compound  symmetry  case  functional  remark  ionization energy [eV]  experiment
WSSe  Pm  sheet, 2 layers  optB88-vdW  doubtful  5.2  -
Sr2FeH6  Fm-3m  (111) surface, 8.6 Å film  hybrid DFT (HSE06)  doubtful  3.8  -
Sc2InN3 (001)  Immm  9.6 Å thick film  DFT-PBEsol  -  3.8  -
Al2InSb3 (100)  I-4m2  11.1 Å thick film  DFT (r2SCAN)  -  4.9  -
LiNaCl2 (110)  P4/mmm  13.4 Å thick film  DFT-PBE  -  6.7  -
In3Se2S  Cm  sheet, 1 layer  vdW-DF2  -  6.2  -
Nb2O5 (010)  Pmmn  19.3 Å thick film  DFT-PBE  -  5.9  Nb2O5 (phase not stated): ionisation energy 7.79 eV
alpha-Ga2O3 (0001)  -  4.5 Å thick film  rSCAN  -  6.6  -
Sn2S3Se  -  neutral missing Se atom in a sheet, 36-atom supercell  revPBE  -  5.7  -
SnGeSSe3  Pm  2D sheet, number of layers: 1  rev-vdW-DF2  doubtful  5.9  -
InAlAsSb  R3m  (11-20) surface, 6.5 Å film  PW91  -  4.8  -
BiSbSe2Te  R3m  2D sheet, number of layers: 1  SCAN  -  5.8  -